TlPbSeI (R3m) by r2SCAN+rVV10 -> mean atomic volume 34.7 A^3/atom
La₂Y₃In₄ (P2₁/c) by r2SCAN meta-GGA -> mean atomic volume 30.7 A^3/atom